DFT results

Cr_i (q = 0) in K2NaCrH6 (Fm-3m, cubic) (30-atom cell) was studied in WC (remark: doubtful: the moment doesn't fit the electron count, so bands are partly filled on this k-mesh), where its total magnetic moment per cell equals 13.52 μ_B and its maximum spin magnetic moment on a single atom equals 3.809 μ_B. H_i (q = 0) in CsRbIn2O2 (Cm, monoclinic) (36-atom cell) was studied in PBEsol+D3, where its total magnetic moment per cell equals 1 μ_B and its maximum spin magnetic moment on a single atom equals 0.331 μ_B. Within mTASK, F_i (q = 0) in MgV2ZrO6 (R3, rhombohedral) (40-atom cell) is found to have a total magnetic moment per cell of 15 μ_B and a maximum spin magnetic moment on a single atom of 2.013 μ_B. Cd_Sc in Na3ScF6 (sodium hexafluoroscandate) (P21/c, monoclinic) (1 in 4) was studied in r2SCAN, where its total magnetic moment per cell equals 1 μ_B and its maximum spin magnetic moment on a single atom equals 0.200 μ_B. Within PBEsol+SOC, substitutional vanadium on the Ti site (site 1 of 2) in hexagonal BTO (P63/mmc, hexagonal) (1 in 6) is found to have a total magnetic moment per cell of 1 μ_B, a maximum spin magnetic moment on a single atom of 0.837 μ_B and a max. abs. orbital moment on a single atom of 0.035 μ_B. V_P (q = 0) (next to 3 Ga and 1 In) in InGaP2 (P3m1, trigonal) (36-atom cell) was studied in PBE0 (remark: doubtful), where its total magnetic moment per cell equals 1 μ_B. Ru substituting for Nb in fergusonite YNbO4 (C2/c) (1 in 4) was studied in PBEsol, where its total magnetic moment per cell equals 1 μ_B and its maximum spin magnetic moment on a single atom equals 0.613 μ_B. Ta_Sc in delafossite ScCuO2 (R-3m, rhombohedral) (1 in 7) was studied in r2SCAN (remark: doubtful: the moment doesn't fit the electron count, so bands are partly filled on this k-mesh), where its total magnetic moment per cell equals 0.679 μ_B and its maximum spin magnetic moment on a single atom equals 0.597 μ_B. Within HLE16, Se substituting for Cl in Ba2H2O2ClI (P3m1) (1 in 4) is found to have a total magnetic moment per cell of 1 μ_B and a maximum spin magnetic moment on a single atom of 0.575 μ_B. Hg substituting for Ag in AgCrP2S6 (P2/c) (1 in 4) was studied in rVV10 (remark: not the ground state), where its total magnetic moment per cell equals 11 μ_B and its maximum spin magnetic moment on a single atom equals 2.623 μ_B. C substituting for N in BaZrN2 (I-42d) (6.25% C) was studied in vdW-DF-C09, where its total magnetic moment per cell equals 0.999 μ_B and its maximum spin magnetic moment on a single atom equals 0.449 μ_B. Within r2SCAN, Ti_Ta in M'-gadolinium tantalate (1 in 4) is found to have a total magnetic moment per cell of 27 μ_B and a maximum spin magnetic moment on a single atom of 6.923 μ_B.